{"compound": "Si(100)-(2×1), with one H on each dimer atom", "system": "band of the antisymmetric C-H stretch of CH3 bonded to C (6 modes per cell) at the reacting site after the step Si-H* + Hf(NEtMe)4 → Si-Hf(NEtMe)3* + HNEtMe, 1.2 nm² cell", "method": "rev-vdW-DF2", "remark": "the product may have lower forms", "harmonic wavenumber (intensity-weighted mean) [cm-1]": 3006}